ZnSiO3 (space group Ibam) was studied in rigid-ion Morse (force field), where its energy relative to the C2/m phase equals -172.9 meV per atom.